Computed values

DFT (r2SCAN) gives Ag4BrClF2 (space group Pmmn, orthorhombic) a conduction-band effective mass of 0.42 m₀.

DFT (r2SCAN) predicts that the calcium magnesium arsenide CaMg5As4 (space group P-3m1, trigonal) has a conduction-band effective mass of 0.42 m₀.

DFT (r2SCAN) gives germylrubidium (space group P21/m, monoclinic) a conduction-band effective mass of 0.64 m₀.

DFT (r2SCAN) gives the zinc protactinium fluoride ZnPaF6 (space group Fm-3m, cubic) a conduction-band effective mass of 3.70 m₀.

r2SCAN+U gives the actinium magnesium iron oxide Ac2MgFeO6 (space group C2/m, monoclinic) a conduction-band effective mass of 1.10 m₀.

r2SCAN+rVV10 predicts that C11H16N4O2S (space group P-1, triclinic) has a conduction-band effective mass of 21.00 m₀.

r2SCAN+rVV10 predicts that C5H6BiCl4N (space group Cc, monoclinic) has a conduction-band effective mass of 16.00 m₀.

r2SCAN+rVV10 gives C3H10CdCl3N (space group Pnma, orthorhombic) a conduction-band effective mass of 0.86 m₀.

r2SCAN+U+rVV10 gives the lithium bismuth manganese bromide LiBiMnBr6 (space group P-31c, trigonal) a conduction-band effective mass of 1.10 m₀.

DFT (r2SCAN) gives ordered LiCd0.5Zn0.5F3 (space group R3, rhombohedral) a conduction-band effective mass of 0.55 m₀.

DFT (r2SCAN) gives IrPSe (space group P213, cubic) a conduction-band effective mass of 0.68 m₀.

r2SCAN+U predicts that Mg2TaWO6 (space group R3) has a conduction-band effective mass of 6.80 m₀.

r2SCAN+rVV10 predicts that the rubidium bismuth neptunium sulfide Rb3Bi3NpS8 (space group R-3m, rhombohedral) has a conduction-band effective mass of 13.00 m₀.

r2SCAN+rVV10 predicts that cesium tetrabromozincate (space group P21/m, monoclinic) has a conduction-band effective mass of 0.40 m₀.

DFT (r2SCAN) gives K2PdTe3O12 (space group R-3m) a conduction-band effective mass of 1.40 m₀.

DFT (r2SCAN) predicts that the lanthanum magnesium tantalum oxide La3Mg2TaO9 (space group P21/c, monoclinic) has a conduction-band effective mass of 5.80 m₀.

r2SCAN+rVV10 predicts that C18H16CdN14O2 (space group P-1) has a conduction-band effective mass of 3.60 m₀.

r2SCAN+rVV10 gives RbTlSnCl4 (space group I4mm) a conduction-band effective mass of 0.35 m₀.

DFT (r2SCAN) predicts that SrHfO3 (space group R-3c) has a conduction-band effective mass of 0.75 m₀.

r2SCAN+rVV10 gives IrPSeS3 (space group C2/m, monoclinic) a conduction-band effective mass of 0.92 m₀.

r2SCAN+rVV10 predicts that SbICl6 (space group P-1, triclinic) has a conduction-band effective mass of 1.10 m₀.

r2SCAN+rVV10 predicts that CsCu2Br2Cl (space group Cmcm) has a conduction-band effective mass of 0.39 m₀.

DFT (r2SCAN) gives CoC6N6H3 (space group P-31m) a conduction-band effective mass of 3.90 m₀.

DFT (r2SCAN) gives ordered K1.5Na0.5BeH4 (space group P-3m1, trigonal) a conduction-band effective mass of 0.59 m₀.